Within GGA-PBE, the (11-20) surface plane of CuPt-ordered GaP0.5As0.5 (7.8 Å thick film) is found to have an electron affinity (EA) of 4.0 eV.
Within PBE+rVV10L, Sr2HfRuO6 (space group I4/m, No. 87) is found to have a calculated Eg of 0.0 eV.